{"formula": "Si(100)-(2×1):H surface (initially one H per dimer atom) with HF added at a coverage of 0.8 nm⁻²", "case": "recoil ejection of F from the surface, kick along the outward normal to the F atom, which has 1 F-Si bond to the surface and is outermost, 1.18 nm² cell at 0 K, one trajectory after a recoil of 7.33 eV", "xc": "r2SCAN molecular dynamics", "greatest force pulling the F back [eV/Å]": 3.71, "rise of the F at the greatest force [Å]": 0.62, "angle of its flight from the normal (as the F comes clear) [degrees]": 20, "kinetic energy of its lateral motion (as the F comes clear) [eV]": 0.13, "kinetic energy of the slab (as the F comes clear) [eV]": 0.41, "largest displacement in the slab (as the F comes clear) [Å]": 1.68}
{"formula": "rearranged form of fluorinated β-Ga2O3(010), with terminal F and bridging F", "case": "recoil ejection of F from the surface, kick along the outward normal to the F atom, which has 1 F-Ga bond to the surface and is outermost, 1.37 nm² cell at 0 K, one trajectory after a recoil of 5.731 eV", "xc": "r2SCAN molecular dynamics", "greatest force pulling the F back [eV/Å]": 4.33, "rise of the F at the greatest force [Å]": 0.44, "angle of its flight from the normal (as the F comes clear) [degrees]": 10, "kinetic energy of its lateral motion (as the F comes clear) [eV]": 0.01, "kinetic energy of the slab (as the F comes clear) [eV]": 0.14, "largest displacement in the slab (as the F comes clear) [Å]": 0.33}
{"formula": "clean TiN(100) surface after addition of 1.4 F/nm²", "case": "recoil ejection of F from the surface, kick along the outward normal to the F atom, which has 1 F-Ti bond to the surface and is outermost, 0.71 nm² cell at 0 K, one trajectory after a recoil of 6.416 eV", "xc": "r2SCAN molecular dynamics", "remark": "the fragment may still share charge with the slab where its flight was stopped", "greatest force pulling the F back [eV/Å]": 2.87, "rise of the F at the greatest force [Å]": 0.54, "angle of its flight from the normal (as the F comes clear) [degrees]": 0, "kinetic energy of its lateral motion (as the F comes clear) [eV]": 0.00, "kinetic energy of the slab (as the F comes clear) [eV]": 0.19, "largest displacement in the slab (as the F comes clear) [Å]": 0.10}